Q: What does transition-state theory on optB88-vdW//r²SCAN+rVV10 (no better than guessing on published processes) give for the initial uptake of bis(2,4-dimethylpentadienyl)ruthenium with no inhibitor on H-terminated Si(100)-(2×1) (one H per dimer atom) vs. a-SiO<sub>2</sub> (4.1 OH/nm²) (precursor pressure at the surface 10 Pa) (remark: r2SCAN+rVV10 missed its lab check on sticking probabilities; first steps on ideal surfaces, not a film's selectivity; one patch of a glass that a learned potential made; the limits are for a further step that takes 1 s or no time; the slab has a lower form; this approach missed its lab check on selectivity; uptake on H-terminated Si may be too low; uptake on SiO2 is rough)?
A: The log10(uptake rate on H-terminated Si / uptake rate on SiO<sub>2</sub>) at 150 °C (lower bound) is -14.1 and the upper limit on the base-10 logarithm of the ratio of precursor uptake rates on hydrogen-passivated silicon versus SiO<sub>2</sub> at 150 °C is -8.1.